half-Heusler MgCuSb [F-43m], +3% biaxial strain in the (001) plane; PET-OMat-S (machine-learned potential); E_strained − E_unstrained: 11.10 meV/atom; average in-plane stress (σxx + σyy)/2 (tensile > 0): 2.704 GPa
ZrSnSe2Te2 [P-3m1], +3% biaxial strain in the (0001) plane; rev-vdW-DF2; theoretical band-gap energy: 0.00 eV